Compound	Theory	Remark	Result
crystalline Au$_{3}$W/ZrO$_{2}$ interface, interfacial oxygen 2 nm⁻²	r2SCAN	a learned potential made the glass; this method failed its lab check	eWF 4.729 eV
MoB(001) grown on hexagonal YSi$_{2}$(10$\bar{1}$0)	r²SCAN+rVV10	-	work of separation 2.97 J/m^2; shortest film–substrate distance 1.99 Å; contact potential difference Φ(MoB) − Φ(YSi$_{2}$) 0.11 eV
Cr(111) grown on rhombohedral Al$_{2}$O$_{3}$(0001)	r²SCAN+rVV10	-	shortest film–substrate distance 2.14 Å; interface dipole 1.20 eV
RuSb$_{2}$(010)/MoSe$_{2}$(0001) stack	r²SCAN+rVV10 with HSE06 band edges	-	valence band discontinuity ΔE$_{v}$ (positive if higher in RuSb$_{2}$) -0.03 eV; conduction band discontinuity ΔE$_{c}$ (positive if higher in RuSb$_{2}$) -0.91 eV